Task: estimate the r2SCAN ΔSCF on r2SCAN+rVV10 geometries result for a surface In atom (bonded to 6 O; 1.2 Å below the surface's top heavy atom; one of 10 alike) of hydroxylated bixbyite In2O3(111), with 3.4 bridging OH per nm² (remark: its calibration, in a metal, may not carry over).
Answer: In 3d5/2 core-electron binding energy (CEBE) relative to vacuum after calibration to a single measured line 448.66 eV